Computed values

As2 Ge1 S2 Te2 in R3m by DFT-LDA -> enthalpy of formation -0.11 eV atom⁻¹